First-principles data

We ran HLE17 on Co3AgAl4 (P4/mmm) and found that its density of states within about 0.2 eV of the Fermi level is 0.513 states/eV per atom.
We ran GLLB-SC on CdGeCl6 (R-3) (on the lattice of CdSnCl6) and found that its calculated smallest direct gap is 3.084 eV.
When TlInF₆ (R-3, rhombohedral) (on the lattice of BiInF6) is calculated with LDA, the calculated band gap is 2.49 eV.
When KMoOsO₆ (P-31c, trigonal) is calculated with PBEsol (remark: doubtful), the energy relative to the P312 order is -0.085 meV/atom.
We ran MACE-MPA-0 (machine-learned potential) on Mo3Ir2Cu3 (R32) and found that its lowest optical phonon at the zone centre (negative if imaginary) is 77.51 cm⁻¹.
When Sc4Sb2PS (P4/mmm) is calculated with r2SCAN, the density is 4.579 g/cm³, the mean distance to the nearest neighbour is 2.803 Å, the lattice constant a is 5.606 Å, the lattice constant c is 5.613 Å and the mean distance from the S site to its 6 nearest neighbours is 2.804 Å.
When Hf2TiV2Se10 (P-3m1) is calculated with HSE06, the magnetic moment is 0.13 μB/atom.
We ran r2SCAN on CsMnBr3 (P63/mmc) (-1% biaxial strain in the (0001) plane) (remark: not the ground state) and found that its magnetic moment is 1.00 μB/atom.